Simulation summary

Q: What does DFT-r2SCAN give for Co6Fe6Sc in R-3m?
A: The mean atomic volume is 12.0 Å³ per atom.

Q: What does r2SCAN+U give for MnO3Rh in C2?
A: The mean atomic volume is 10.5 Å³ per atom.

Task: estimate the DFT-r2SCAN result for I4TlY in P21/c.
Answer: mean atomic volume 45.5 Å³ per atom

Q: What does r2SCAN+U give for CoLi2O4Tc in C2?
A: The mean atomic volume is 9.3 Å³ per atom.

Q: What does DFT-PBE give for Cl6Cs2Mn in Fm-3m?
A: The mean atomic volume is 32.4 Å³ per atom.

Q: What does DFT-PBE give for LiS2Sb in Pnma?
A: The mean atomic volume is 22.8 Å³ per atom.

Q: What does DFT-r2SCAN give for CTh3 in P-3m1?
A: The mean atomic volume is 26.1 Å³ per atom.

Q: What does r2SCAN+rVV10 give for RbBeF3 in Pnma?
A: The mean atomic volume is 15.3 Å³ per atom.